{"formula": "cubic ScCu₄Al", "sg": "F-43m, #216", "xc": "DFT-r2SCAN", "D_calc [g/cc]": 6.62, "energy relative to competing phases [meV per atom]": -6, "atomisation energy per atom [eV per atom]": 4.17, "density of states at the Fermi energy [per eV per atom]": 0.12}
{"formula": "monoclinic CaHf₂ZrN₄", "sg": "P2₁/m, #11", "xc": "DFT-r2SCAN", "D_calc [g/cc]": 9.17, "energy relative to competing phases [meV per atom]": 25, "atomisation energy per atom [eV per atom]": 6.82, "density of states at the Fermi energy [per eV per atom]": 0.16}
{"formula": "rhombohedral BaHf(BO₃)₂", "sg": "R-3, #148", "xc": "r²SCAN+rVV10", "D_calc [g/cc]": 5.61, "energy relative to competing phases [meV per atom]": -20, "atomisation energy per atom [eV per atom]": 7.09}
{"formula": "CaTa2O4", "sg": "Pbcm", "xc": "DFT-r2SCAN", "D_calc [g/cc]": 8.84, "energy relative to competing phases [meV per atom]": 54, "atomisation energy per atom [eV per atom]": 7.05}
{"formula": "BiAs3O6", "sg": "P4332", "xc": "r²SCAN+rVV10", "D_calc [g/cc]": 5.44, "energy relative to competing phases [meV per atom]": 29, "atomisation energy per atom [eV per atom]": 4.20}
{"formula": "CsSc5Hf2Te12", "sg": "C2/m", "xc": "r²SCAN+rVV10", "D_calc [g/cc]": 5.33, "energy relative to competing phases [meV per atom]": 31, "atomisation energy per atom [eV per atom]": 4.57}
{"formula": "orthorhombic VO₂Cl", "sg": "Ima2, #46", "experiment": "VO2Cl (phase not stated): density = 2.29 g/cm³ (293 K, pycnometry)", "xc": "r²SCAN+rVV10", "D_calc [g/cc]": 3.16, "atomisation energy per atom [eV per atom]": 5.02}
{"formula": "Au13Ga2", "sg": "P31m", "xc": "DFT-r2SCAN", "D_calc [g/cc]": 17.24, "atomisation energy per atom [eV per atom]": 3.37, "density of states at the Fermi energy [per eV per atom]": 0.29}